Computed values

When tetragonal MnIr3Al2 in #123 is calculated with TM, the density of states within about 0.4 eV of the Fermi level is 0.377 states/eV per atom and the largest spin moment on one atom is 3.614 μB.
We ran AM05 on neutral V_Co in tetragonal SrRhCoSi2 in #119 (25-atom host supercell) and found that its density of states within about 0.4 eV of the Fermi level is 0.454 states/eV per atom.
When Pb_Sn (next to 4 Ge) in monoclinic ordered Sn0.4Ge0.6 in #15 (1 of 12 replaced) is calculated with PBEsol, the density of states within about 0.4 eV of the Fermi level is 0.125 states/eV per atom.
We ran BLYP on cubic TaPdCu4 in #216 and found that its density of states within about 0.4 eV of the Fermi level is 0.465 states/eV per atom.
When orthorhombic CuInHfO4 in #26 is calculated with WC, the density of states within about 0.4 eV of the Fermi level is 0.210 states/eV per atom.
We ran TM on monoclinic Ga8Al3 in #12 and found that its density of states within about 0.4 eV of the Fermi level is 0.376 states/eV per atom.
When trigonal Mo2Si in #162 is calculated with r2SCAN, the density of states within about 0.4 eV of the Fermi level is 0.452 states/eV per atom.
We ran MS0 on Ru_Ti in L21 TiCo2Al (1 of 8 replaced) and found that its density of states within about 0.4 eV of the Fermi level is 0.286 states/eV per atom, its spin polarisation near the Fermi level is 79.89 %, its net spin moment of the cell is 12 μB and its largest spin moment on one atom is 1.173 μB.
We ran PBEsol on monoclinic Ti6V2CN3 in #8 and found that its density of states within about 0.4 eV of the Fermi level is 0.626 states/eV per atom.
When Zr substituting for Sc (14-fold site) in Sc3VRu4 in P4/mmm (1 in 12) is calculated with mBEEF (remark: doubtful), the density of states within about 0.4 eV of the Fermi level is 0.478 states/eV per atom.
When Au_Cu (site 1 of 3) in rhombohedral Ca3Cu4 in #148 (1 of 16 replaced) is calculated with HSE06, the density of states within about 0.4 eV of the Fermi level is 0.370 states/eV per atom.
We ran LDA on NbAgIn in Cmcm and found that its density of states within about 0.4 eV of the Fermi level is 0.948 states/eV per atom.
We ran MS-PBEl on Pt5InGe in P4/mmm and found that its density of states within about 0.4 eV of the Fermi level is 0.461 states/eV per atom.
We ran r2SCAN+rVV10 on Pt substituting for Pd in Y2PdAs2 in P63mc (1 in 8) (remark: doubtful) and found that its density of states within about 0.4 eV of the Fermi level is 0.180 states/eV per atom.
When Au_Ru in tetragonal Nb6MoRu in #139 (1 of 4 replaced) is calculated with optB88-vdW, the density of states within about 0.4 eV of the Fermi level is 0.776 states/eV per atom.
We ran PBEsol on cubic titanium(IV) carbide and found that its density of states within about 0.4 eV of the Fermi level is 0.159 states/eV per atom.
When Bi_Sb in hexagonal Sc3Hf2Sb3 in #193 (1 of 12 replaced) is calculated with rSCAN, the density of states within about 0.4 eV of the Fermi level is 0.605 states/eV per atom.
We ran LDA on tetragonal In3Sn in #123 (remark: doubtful) and found that its density of states within about 0.4 eV of the Fermi level is 0.451 states/eV per atom.
We ran HSE06 on monoclinic ordered TiNiGe0.75Si1.25 in #6 and found that its density of states within about 0.4 eV of the Fermi level is 0.393 states/eV per atom.
When Nb (columbium) is calculated with vdW-DF3-opt1, the density of states within about 0.4 eV of the Fermi level is 1.430 states/eV per atom.
When In_Si in tetragonal GdFeSi in #129 (1 of 8 replaced) is calculated with r2SCAN (remark: doubtful: it relaxed to a cell whose proportions differ from the given one's by over 8%), the density of states within about 0.4 eV of the Fermi level is 0.660 states/eV per atom, the spin polarisation near the Fermi level is 12.64 %, the net spin moment of the cell is 63.3 μB and the largest spin moment on one atom is 7.406 μB.
We ran HSE12s on orthorhombic Mo3GaB3 in #44 and found that its density of states within about 0.4 eV of the Fermi level is 0.294 states/eV per atom.
We ran HSE06 on Cd_Ca in rhombohedral CaMgY2Au4 in #166 (1 of 4 replaced) and found that its density of states within about 0.4 eV of the Fermi level is 0.434 states/eV per atom.
We ran HISS on Zn_Co in cubic MnCo2Al in #225 (1 of 16 replaced) and found that its density of states within about 0.4 eV of the Fermi level is 0.329 states/eV per atom, its spin polarisation near the Fermi level is -27.33 %, its net spin moment of the cell is 46.73 μB and its largest spin moment on one atom is 3.702 μB.
We ran r2SCAN on rhombohedral ZrTi6Sn4 in #166 and found that its density of states within about 0.4 eV of the Fermi level is 0.975 states/eV per atom.
We ran r2SCAN on Zn_Mn in tetragonal Ti2MnIr2CoAl2 in #115 (1 of 4 replaced) (remark: doubtful) and found that its density of states within about 0.4 eV of the Fermi level is 0.322 states/eV per atom, its spin polarisation near the Fermi level is 64.20 %, its net spin moment of the cell is 0.905 μB and its largest spin moment on one atom is 3.453 μB.
When neutral V_Ni in tetragonal FeNiAu2 in #99 (32-atom host supercell) is calculated with HSE06, the density of states within about 0.4 eV of the Fermi level is 0.285 states/eV per atom, the spin polarisation near the Fermi level is -21.29 %, the net spin moment of the cell is 32.06 μB and the largest spin moment on one atom is 3.433 μB.
When a neutral Cu vacancy in Ba2CuSn3 in Fmmm (24-atom cell) is calculated with optB88-vdW, the density of states within about 0.4 eV of the Fermi level is 0.464 states/eV per atom.
When rhombohedral Fe3PtN in #166 is calculated with r2SCAN+rVV10, the density of states within about 0.4 eV of the Fermi level is 0.677 states/eV per atom, the spin polarisation near the Fermi level is -74.22 % and the largest spin moment on one atom is 2.750 μB.
We ran HSE06 on tetragonal ZnSnBi2 in #122 and found that its density of states within about 0.4 eV of the Fermi level is 0.067 states/eV per atom.
We ran r2SCAN+D3(BJ)-ATM on a neutral S vacancy (site 6 of 7) in NbW3S7Se in Cm (24-atom cell) and found that its density of states within about 0.4 eV of the Fermi level is 0.163 states/eV per atom.
We ran r2SCAN on Zn_Al in tetragonal Mg4Pt5Al in #123 (1 of 4 replaced) and found that its density of states within about 0.4 eV of the Fermi level is 0.230 states/eV per atom.